Simulation summary

HfNb2As (Cmcm) by r2SCAN → ρλ product along the least favorable axis 18.4 ×10⁻¹⁶ Ω m²
TaReSi (Ima2) by r2SCAN → ρλ product along the least favorable axis 64.9 ×10⁻¹⁶ Ω m²
SnAs3 (R-3m) by r2SCAN → ρλ product along the least favorable axis 30.7 ×10⁻¹⁶ Ω m²
Ti3GaC (Cmmm) by r2SCAN → ρλ product along the least favorable axis 29.2 ×10⁻¹⁶ Ω m²